Simulation summary

PBEsol on HSE06 geometries predicts that interstitial H (charge +1; 2.4 Å into the amorphous HfO2 from the SiO2/HfO2 interface nearest the channel's lower face; nearest its centre are H at 0.0 Å, O at 1.0 Å and O at 2.3 Å) in a stack of HfO2/SiO2 gate stack on Si(110) (remark: atoms' shifts narrowly missed their lab check; one small model of the interface) has an initial-state Hf 4f binding-energy shift caused by the defect (one atom 2.7 Å from the defect's centre) of 0.57 eV, an initial-state Si 2p binding-energy shift caused by the defect (one atom 2.7 Å from the defect's centre) of 0.11 eV, an initial-state O 1s binding-energy shift caused by the defect (one atom 3.2 Å from the defect's centre) of 0.15 eV, an initial-state O 1s binding-energy shift caused by the defect (one atom 3.3 Å from the defect's centre) of 0.23 eV, an initial-state Hf 4f binding-energy shift caused by the defect (one atom 3.4 Å from the defect's centre) of 0.09 eV and an initial-state Si 2p binding-energy shift caused by the defect (one atom 3.5 Å from the defect's centre) of 0.21 eV.
PBEsol on HSE06 geometries gives an O vacancy (charge -2; 3.5 Å into the monoclinic HfO2 from the interface; nearest its centre are Hf at 1.8 Å, Hf at 1.9 Å and Hf at 2.0 Å) in a stack of m-HfO2(001)/a-SiO2 heterostructure (remark: atoms' shifts narrowly missed their lab check; one small model of the interface) an initial-state Hf 4f binding-energy shift caused by the defect (one atom 3.6 Å from the defect's centre) of -0.62 eV, an initial-state O 1s binding-energy shift caused by the defect (one atom 3.6 Å from the defect's centre) of -0.42 eV and an initial-state Hf 4f binding-energy shift caused by the defect (one atom 3.7 Å from the defect's centre) of -0.43 eV.